DFT results

When silver substituting for yttrium in scheelite-type YVO4 (1 in 4) is calculated with PBEsol, the net spin moment of the cell is 2 μB and the largest spin moment on one atom is 0.597 μB.